Calculated properties

With vdW-DF2, we obtain for the (100) surface of Ag2Te2Se (C2/m) (6.9 Å film) (remark: doubtful: it includes the strain energy of another functional's geometry) a surface energy σ of 0.36 J m-2.